Calculated properties

rhombohedral Be$_{17}$Ru$_2$ (No. 166), compare: mixture
functional: BEEF-vdW
energy of formation ΔE$_f$ at the BEEF-vdW level: -0.180 eV atom⁻¹
BEEF-vdW ensemble standard deviation of the formation energy: 0.028 eV atom⁻¹
uncertainty in the energy above the competing-phase mixture: 33 meV atom⁻¹
ensemble probability of stability against decomposition into its competing phases: 53 %

orthorhombic BW$_6$ (No. 63), compare: mixture
functional: BEEF-vdW
energy of formation ΔE$_f$ at the BEEF-vdW level: -0.099 eV atom⁻¹
BEEF-vdW ensemble standard deviation of the formation energy: 0.039 eV atom⁻¹
uncertainty in the energy above the competing-phase mixture: 4 meV atom⁻¹
ensemble probability of stability against decomposition into its competing phases: 0.00 %